First-principles data

monoclinic Y6GaSe5 in C2/m, no. 12 by r2SCAN meta-GGA -> C11 134 GPa, C12 39.2 GPa, C13 54.0 GPa, C22 133 GPa, C23 54.3 GPa, C33 117 GPa
K3Pb2NpTe6 in C2/m by r²SCAN+rVV10 -> C11 49.2 GPa, C12 19.4 GPa, C13 19.5 GPa, C22 49.3 GPa, C23 19.6 GPa, C33 39.5 GPa
monoclinic NiPt3B2 in C2/m, no. 12 by r2SCAN meta-GGA -> C44 64.8 GPa, C55 64.3 GPa, C66 132 GPa, C15 -37.2 GPa, C25 -34.7 GPa, C35 57.4 GPa
monoclinic ordered Zr0.25Ti0.75Si in Pm, no. 6 by r2SCAN meta-GGA -> C11 314 GPa, C12 79.4 GPa, C13 83.1 GPa, C22 276 GPa, C23 112 GPa, C33 233 GPa
MoO2F2 in Cmcm by r²SCAN+rVV10 -> C11 128 GPa, C12 53.4 GPa, C13 7.0 GPa, C22 130 GPa, C23 11.3 GPa, C33 40.9 GPa
Ba2MgAg3Sn4 in P-4m2 by r2SCAN meta-GGA -> C11 79.1 GPa, C12 28.0 GPa, C13 43.6 GPa, C33 74.1 GPa, C44 26.9 GPa, C66 24.5 GPa
orthorhombic Ca2NiGe3 in Fmmm, no. 69 by r2SCAN meta-GGA -> C11 170 GPa, C12 25.0 GPa, C13 55.6 GPa, C22 87.1 GPa, C23 24.7 GPa, C33 171 GPa
Sc6PdP2Se3 in C2/m by r2SCAN meta-GGA -> C11 177 GPa, C12 39.3 GPa, C13 49.2 GPa, C22 160 GPa, C23 75.5 GPa, C33 147 GPa
monoclinic CrMn4Ga in C2/m, no. 12 by r2SCAN meta-GGA -> C11 147 GPa, C12 66.3 GPa, C13 44.0 GPa, C22 122 GPa, C23 68.3 GPa, C33 149 GPa
triclinic Tl2U3O8(IO3)4 in P-1, no. 2 by r2SCAN meta-GGA -> C45 -0.3 GPa, C46 1.2 GPa, C56 -4.4 GPa
triclinic C9H6O8Pb2 in P-1, no. 2 by r²SCAN+rVV10 -> C45 5.3 GPa, C46 -2.2 GPa, C56 0.0 GPa
monoclinic PbTiO3 in P2_1/m, no. 11 by r²SCAN+rVV10 -> C44 18.6 GPa, C55 7.5 GPa, C66 64.1 GPa, C15 9.1 GPa, C25 -0.1 GPa, C35 3.8 GPa